the EtCp-covered Ru(0001) surface (1.3 ligands/nm²) with one O adatom added (A = 1.59 nm²) was studied in optB88-vdW//rev-vdW-DF2 (remark: the same calculation in rev-vdW-DF2 missed its lab check on clean surfaces; the clean surface's cell may differ in width), where its change in E_ads with respect to the pristine surface (positive = less strongly bound) equals -0.04 eV. HI on Br-precovered Mo(110) (6.2 Br/nm²) (A = 1.12 nm²) was studied in rev-vdW-DF2 (remark: this method missed its lab check on clean surfaces; an adsorbed state may be short-lived), where its change in E_ads with respect to the pristine surface (positive = less strongly bound) equals 0.28 eV. Ir(MeCp)(cod) adsorbed on Ir(111) precovered with 0.6 (MeCp) per nm² (1.61 nm² cell, cod: 1,5-cyclooctadiene) was studied in r2SCAN+rVV10//rev-vdW-DF2 (remark: the same calculation in rev-vdW-DF2 missed its lab check on clean surfaces; it binds differently on the clean surface), where its change in E_ads with respect to the pristine surface (positive = less strongly bound) equals 0.19 eV. Within optB88-vdW//rev-vdW-DF2, O adatom on Rh(111) precovered with 5.1 O atoms per nm² (A = 1.57 nm²) (remark: the same calculation in rev-vdW-DF2 missed its lab check on clean surfaces; the clean surface's cell may differ in width) is found to have a change in E_ads with respect to the pristine surface (positive = less strongly bound) of 0.54 eV.